DFT results

Q: What does DFT-LDA give for CdSSe$_{2}$ (space group C2/m)?
A: The calculated band gap is 0.0 eV.